| compound | symmetry | case | observed | method | remark | result |
|---|---|---|---|---|---|---|
| Ga3Al3P4As2 | Cm | neutral P vacancy (site 2 of 4), 36-atom cell | - | HSE06 | doubtful: a missing or small moment may come from starting with too little spin, or none | theoretical largest energy gap near the Fermi level 0.994 eV; theoretical energy separation between the highest filled and lowest empty states 0.000 eV; total magnetic moment per cell 0.000 Bohr magnetons; largest on-site spin moment 0.000 Bohr magnetons |
| stannite-type Cu2CdGeTe4 | - | Hg incorporated on the Cu sublattice, 1/8 substitution | - | HSE06 | - | theoretical largest energy gap near the Fermi level 0.460 eV; theoretical energy separation between the highest filled and lowest empty states 0.000 eV |
| SnPt2S2Se4 | C2/m | As substituting for Se (next to 3 Pt), 1 in 12 | - | HSE06 | - | theoretical largest energy gap near the Fermi level 0.450 eV; theoretical energy separation between the highest filled and lowest empty states 0.000 eV |
| CsHg2GaTe4 | I222 | P substituting for Te, 1 in 16 | - | DD-r²SCANH | - | theoretical largest energy gap near the Fermi level 1.873 eV; theoretical energy separation between the highest filled and lowest empty states 1.873 eV; total magnetic moment per cell 1 Bohr magnetons; largest on-site spin moment 0.368 Bohr magnetons |
| w-BN | P6_3mc | As incorporated on the B sublattice, 1/36 substitution | undoped BN (hexagonal, P63/mmc): band gap 6.4 eV (approximate) | HSEsol | doubtful: this method may have relaxed the cell to another structure than the given one | theoretical largest energy gap near the Fermi level 3.788 eV; theoretical energy separation between the highest filled and lowest empty states 3.788 eV |
| cubic Hg3S2F2 | I2_13 | O incorporated on the F sublattice, doped with 25% oxygen | - | r²SCAN-L | - | theoretical largest energy gap near the Fermi level 0.765 eV; theoretical energy separation between the highest filled and lowest empty states 0.000 eV |
| HfSn3O8 | Cm | In substituting for Sn (site 1 of 3), 1 in 9 | - | HSE06 | - | theoretical largest energy gap near the Fermi level 2.192 eV; theoretical energy separation between the highest filled and lowest empty states 1.792 eV; total magnetic moment per cell 1 Bohr magnetons; largest on-site spin moment 0.760 Bohr magnetons |
| tetragonal ordered In0.2Al0.8P | I-4 | O incorporated on the P sublattice (next to 4 Al), 1/15 substitution | - | r²SCAN | - | theoretical largest energy gap near the Fermi level 1.515 eV; theoretical energy separation between the highest filled and lowest empty states 0.000 eV |